AlGaTi2 (Pmmm, No. 47), cadmium atom occupying an aluminum lattice site, 12.5% Cd by PBE -> density of electronic states g(E) within roughly 0.4 eV on either side of the Fermi level 0.832 states/eV per atom
WC-type NbN (P-6m2), Cl substituting for N, 1 in 18 by LAK -> density of electronic states g(E) within roughly 0.4 eV on either side of the Fermi level 0.120 states/eV per atom
Al3CuIr2Ru2 (I-4m2, No. 119) by TPSS -> density of electronic states g(E) within roughly 0.4 eV on either side of the Fermi level 0.724 states/eV per atom
TiNbC2 (R-3m), Hf substituting for Nb, 1 in 7 by PBEsol -> density of electronic states g(E) within roughly 0.4 eV on either side of the Fermi level 0.293 states/eV per atom
Mo2W3Si10 (C2/m, No. 12) by r2SCAN -> density of electronic states g(E) within roughly 0.4 eV on either side of the Fermi level 0.098 states/eV per atom
ZnNi4La (P-6m2, No. 187) by optB88-vdW (remark: doubtful) -> density of electronic states g(E) within roughly 0.4 eV on either side of the Fermi level 0.740 states/eV per atom
Zr2Hf2CN3 (R-3m, No. 166), neutral nitrogen vacancy (next to 6 Zr), 32-atom cell by PBEsol -> density of electronic states g(E) within roughly 0.4 eV on either side of the Fermi level 0.275 states/eV per atom
Sn6La10ICl (P-31m, No. 162) by r2SCAN+rVV10 -> density of electronic states g(E) within roughly 0.4 eV on either side of the Fermi level 0.761 states/eV per atom
β-tin Si (001) surface (I41/amd, No. 141), 4.0 Å film by SCC-DFTB (tight binding) (remark: doubtful) -> density of electronic states g(E) within roughly 0.4 eV on either side of the Fermi level 0.707 states/eV per atom
Sn2Si4C3Ge3 (Pmm2), Ga substituting for Si (next to 4 Ge), 1 in 8 by LDA -> density of electronic states g(E) within roughly 0.4 eV on either side of the Fermi level 0.109 states/eV per atom
BiVC2 (P3m1), Zr substituting for V (5-fold site), 25% Zr by PBE+rVV10L -> density of electronic states g(E) within roughly 0.4 eV on either side of the Fermi level 0.401 states/eV per atom, cell spin magnetic moment 0.000 μ_B, maximum atom-resolved spin moment 0.000 μ_B
WMoTa2Se8 (Imm2, No. 44) by PBE+D3(BJ) -> density of electronic states g(E) within roughly 0.4 eV on either side of the Fermi level 0.367 states/eV per atom
NbTaHfC3 (Imm2, No. 44), neutral niobium vacancy, 30-atom cell by r2SCAN -> density of electronic states g(E) within roughly 0.4 eV on either side of the Fermi level 0.237 states/eV per atom
Nb3Ta2C5 (R-3m, No. 166), tungsten atom occupying a tantalum lattice site, 1 in 8 by r2SCAN -> density of electronic states g(E) within roughly 0.4 eV on either side of the Fermi level 0.337 states/eV per atom
Ti2NbVN4 (Pmmm) by PBE -> density of electronic states g(E) within roughly 0.4 eV on either side of the Fermi level 0.597 states/eV per atom
C15 Ir2Ca by PBE -> density of electronic states g(E) within roughly 0.4 eV on either side of the Fermi level 0.888 states/eV per atom